HSE06 on r2SCAN geometries gives an O atom (bonded to 2 Ga and 1 Zn; 3.62 Å from the defect) at an O vacancy holding one H (charge +1; as H on metal; the missing O was bonded to 1 Ga and 2 Zn; nearest metals Ga at 1.9 Å, Zn at 2.1 Å, Zn at 2.2 Å, Zn at 3.0 Å and Ga at 3.0 Å) in InGaZnO4 in a low-density amorphous state at 5.24 g/cm³ (remark: such values missed their lab check; a learned potential made the glass; includes a lasting rearrangement of the glass) an electric quadrupole coupling constant C_Q of the O-17 nucleus of -4.35 MHz.